compound & space group & case & theory & result \\
\hline
β1-Ni3Si & - & - & r²SCAN & density of states within about 0.2 eV of the Fermi level 0.546 states/eV per atom; mean Fermi velocity 1.582 10⁵ m/s \\
InV2 & I4/mmm & (001) in-plane biaxial strain of -2% & r²SCAN & density of states within about 0.2 eV of the Fermi level 0.605 states/eV per atom; mean Fermi velocity 3.975 10⁵ m/s; energy relative to the unstrained cell 11.71 meV/atom; mean in-plane stress, positive in tension -6.010 GPa \\